Calculated properties

r²SCAN gives KAlS2 (I-42d) a formation energy per atom of -1.5 eV atom⁻¹.

r²SCAN+rVV10 predicts that TlInSn2S4 (P2/m) has a formation energy per atom of -0.5 eV atom⁻¹.

r²SCAN gives tetragonal BaGa4 (I4/mmm) a formation energy per atom of -0.5 eV atom⁻¹.

r²SCAN predicts that rhombohedral SrCaNF (R3m) has a formation energy per atom of -2.1 eV atom⁻¹.